compound	space group	functional	result
tetragonal Rh2NiSb	I4/mmm	r2SCAN meta-GGA	density 11.12 g/cm³; mean distance to the nearest neighbour 2.685 Å; lattice constant a 4.033 Å; lattice constant c 7.090 Å; mean distance from the Ni site to its 12 nearest neighbours 2.740 Å
monoclinic SrZrSi2O7	C2	optB88-vdW	hole mass (harmonic mean over directions) 2.748 m_e